Computed values

With DFT (PBEsol), we obtain for an atomically thin sheet of ordered ZrSe1.5Te0.5 (on the lattice of Mo2Se3Te) a density of states at the Fermi level of 0.597 states/eV per atom.

Calculations on CaAg2NI (P4/mmm, no. 123) (on the lattice of Na2CaNI) with LAK yield a density of states at the Fermi level of 0.022 states/eV per atom.

With revTPSS, we obtain for Fe2V (P-3m1, no. 164) a density of states at the Fermi level of 1.152 states/eV per atom, a mean Fermi velocity of 3.010 10⁵ m/s, a spin polarisation near the Fermi level of -0.70 % and a largest spin moment on one atom of 1.164 μB.

Calculations on AgMnO2 (P63/mmc) with vdW-DF (remark: not the ground state) yield a density of states at the Fermi level of 0.590 states/eV per atom, a spin polarisation near the Fermi level of 79.22 % and a largest spin moment on one atom of 3.624 μB.

With DFT (PBE), we obtain for Pb8HgAu (C222, no. 21) (+3% biaxial strain in the (010) plane) a density of states at the Fermi level of 0.487 states/eV per atom and a mean in-plane stress, positive in tension of 1.139 GPa.

Calculations on MoTaS4 (P-6m2, no. 187) (at 0.5 GPa) with r2SCAN+D3(BJ)-ATM yield a density of states at the Fermi level of 0.392 states/eV per atom.

With DFT (PBE), we obtain for Ni3PdGe4 (Pm, no. 6) (at 10 GPa) a density of states at the Fermi level of 0.248 states/eV per atom.

With DFT (PBE), we obtain for Ni2Co3Al5 (Cmmm, no. 65) a density of states at the Fermi level of 0.572 states/eV per atom.